gaseous Rh(acac)(chd), name: (acetylacetonato)(1,3-cyclohexadiene)rhodium by G0W0@ωB97X-D3(BJ)//ωB97X-D3(BJ) (remark: not checked against measurements) -> binding energy of occupied level 1 (counted from the highest, with levels of like energy grouped) 7.5 eV, binding energy of occupied level 2 (counted from the highest, with levels of like energy grouped) 8.0 eV, binding energy of occupied level 3 (counted from the highest, with levels of like energy grouped) 8.0 eV, binding energy of occupied level 4 (counted from the highest, with levels of like energy grouped) 8.0 eV, binding energy of occupied level 5 (counted from the highest, with levels of like energy grouped) 8.8 eV, binding energy of occupied level 6 (counted from the highest, with levels of like energy grouped) 8.9 eV
gaseous WO2Et2, name: diethyldioxotungsten by G0W0@ωB97X-D3(BJ)//ωB97X-D3(BJ) (remark: not checked against measurements) -> binding energy of occupied level 1 (counted from the highest, with levels of like energy grouped) 10.3 eV, binding energy of occupied level 2 (counted from the highest, with levels of like energy grouped) 10.9 eV, binding energy of occupied level 3 (counted from the highest, with levels of like energy grouped) 11.1 eV, binding energy of occupied level 4 (counted from the highest, with levels of like energy grouped) 12.2 eV, binding energy of occupied level 5 (counted from the highest, with levels of like energy grouped) 12.5 eV, binding energy of occupied level 6 (counted from the highest, with levels of like energy grouped) 13.2 eV
gaseous RuO(OH)2, name: dihydroxooxoruthenium by G0W0@ωB97X-D3(BJ)//ωB97X-D3(BJ) (remark: not checked against measurements; a ground state's spin is unsure) -> binding energy of occupied level 1 (counted from the highest, with levels of like energy grouped) 9.7 eV, binding energy of occupied level 2 (counted from the highest, with levels of like energy grouped) 10.2 eV, binding energy of occupied level 3 (counted from the highest, with levels of like energy grouped) 10.5 eV, binding energy of occupied level 4 (counted from the highest, with levels of like energy grouped) 11.7 eV, binding energy of occupied level 5 (counted from the highest, with levels of like energy grouped) 12.1 eV, binding energy of occupied level 6 (counted from the highest, with levels of like energy grouped) 12.4 eV
gaseous Sn(OEt)4, name: tetraethoxotin by G0W0@ωB97X-D3(BJ)//ωB97X-D3(BJ) -> binding energy of occupied level 1 (counted from the highest, with levels of like energy grouped) 10.2 eV
gaseous As(OH)3, name: trihydroxyarsine by G0W0@ωB97X-D3(BJ)//ωB97X-D3(BJ) -> binding energy of occupied level 1 (counted from the highest, with levels of like energy grouped) 10.8 eV, binding energy of occupied level 2 (counted from the highest, with levels of like energy grouped) 11.8 eV, binding energy of occupied level 3 (counted from the highest, with levels of like energy grouped) 12.4 eV, binding energy of occupied level 4 (counted from the highest, with levels of like energy grouped) 12.8 eV, binding energy of occupied level 5 (counted from the highest, with levels of like energy grouped) 13.7 eV, binding energy of occupied level 6 (counted from the highest, with levels of like energy grouped) 14.4 eV
gaseous Rh(acac)(CO), name: (acetylacetonato)(carbonyl)rhodium by G0W0@ωB97X-D3(BJ)//ωB97X-D3(BJ) (remark: not checked against measurements) -> binding energy of occupied level 1 (counted from the highest, with levels of like energy grouped) 7.7 eV, binding energy of occupied level 2 (counted from the highest, with levels of like energy grouped) 8.1 eV, binding energy of occupied level 3 (counted from the highest, with levels of like energy grouped) 8.4 eV, binding energy of occupied level 4 (counted from the highest, with levels of like energy grouped) 9.2 eV, binding energy of occupied level 5 (counted from the highest, with levels of like energy grouped) 9.3 eV, binding energy of occupied level 6 (counted from the highest, with levels of like energy grouped) 10.6 eV
gaseous Cu(nacnac)(NCMe), name: (acetonitrile)(N,N'-dimethyl-2,4-pentanediiminato)copper by G0W0@ωB97X-D3(BJ)//ωB97X-D3(BJ) (remark: not checked against measurements) -> binding energy of occupied level 1 (counted from the highest, with levels of like energy grouped) 6.7 eV, binding energy of occupied level 2 (counted from the highest, with levels of like energy grouped) 7.7 eV, binding energy of occupied level 3 (counted from the highest, with levels of like energy grouped) 8.9 eV, binding energy of occupied level 4 (counted from the highest, with levels of like energy grouped) 9.0 eV, binding energy of occupied level 5 (counted from the highest, with levels of like energy grouped) 9.2 eV, binding energy of occupied level 6 (counted from the highest, with levels of like energy grouped) 10.1 eV
gaseous La(SH), name: (sulfanyl)lanthanum by G0W0@ωB97X-D3(BJ)//ωB97X-D3(BJ) (remark: not checked against measurements; spin-contaminated) -> binding energy of occupied level 1 (counted from the highest, with levels of like energy grouped) 5.7 eV, binding energy of occupied level 2 (counted from the highest, with levels of like energy grouped) 9.3 eV, binding energy of occupied level 3 (counted from the highest, with levels of like energy grouped) 9.8 eV, binding energy of occupied level 4 (counted from the highest, with levels of like energy grouped) 13.2 eV, binding energy of occupied level 5 (counted from the highest, with levels of like energy grouped) 20.9 eV, binding energy of occupied level 6 (counted from the highest, with levels of like energy grouped) 26.4 eV
gaseous C2H5I, name: iodoethane by G0W0@ωB97X-D3(BJ)//ωB97X-D3(BJ) -> binding energy of occupied level 1 (counted from the highest, with levels of like energy grouped) 9.6 eV, binding energy of occupied level 2 (counted from the highest, with levels of like energy grouped) 11.8 eV, binding energy of occupied level 3 (counted from the highest, with levels of like energy grouped) 13.5 eV, binding energy of occupied level 4 (counted from the highest, with levels of like energy grouped) 14.0 eV, binding energy of occupied level 5 (counted from the highest, with levels of like energy grouped) 15.2 eV, binding energy of occupied level 6 (counted from the highest, with levels of like energy grouped) 16.3 eV
gaseous ZrF(NMe2)2, name: bis(dimethylamido)fluorozirconium by G0W0@ωB97X-D3(BJ)//ωB97X-D3(BJ) (remark: not checked against measurements) -> binding energy of occupied level 1 (counted from the highest, with levels of like energy grouped) 6.0 eV, binding energy of occupied level 2 (counted from the highest, with levels of like energy grouped) 8.5 eV, binding energy of occupied level 3 (counted from the highest, with levels of like energy grouped) 8.8 eV, binding energy of occupied level 4 (counted from the highest, with levels of like energy grouped) 11.1 eV, binding energy of occupied level 5 (counted from the highest, with levels of like energy grouped) 11.3 eV, binding energy of occupied level 6 (counted from the highest, with levels of like energy grouped) 13.0 eV
gaseous PH(OMe), name: hydrido(methoxo)phosphorus by G0W0@ωB97X-D3(BJ)//ωB97X-D3(BJ) (remark: not checked against measurements) -> binding energy of occupied level 1 (counted from the highest, with levels of like energy grouped) 8.3 eV, binding energy of occupied level 2 (counted from the highest, with levels of like energy grouped) 10.4 eV, binding energy of occupied level 3 (counted from the highest, with levels of like energy grouped) 10.9 eV, binding energy of occupied level 4 (counted from the highest, with levels of like energy grouped) 11.8 eV, binding energy of occupied level 5 (counted from the highest, with levels of like energy grouped) 12.6 eV, binding energy of occupied level 6 (counted from the highest, with levels of like energy grouped) 13.3 eV
gaseous Zr(SiH3)(NMe2)3, name: tris(dimethylamido)(silyl)zirconium by G0W0@ωB97X-D3(BJ)//ωB97X-D3(BJ) (remark: not checked against measurements) -> binding energy of occupied level 1 (counted from the highest, with levels of like energy grouped) 8.1 eV, binding energy of occupied level 2 (counted from the highest, with levels of like energy grouped) 8.5 eV, binding energy of occupied level 3 (counted from the highest, with levels of like energy grouped) 8.6 eV, binding energy of occupied level 4 (counted from the highest, with levels of like energy grouped) 11.1 eV, binding energy of occupied level 5 (counted from the highest, with levels of like energy grouped) 11.2 eV, binding energy of occupied level 6 (counted from the highest, with levels of like energy grouped) 13.2 eV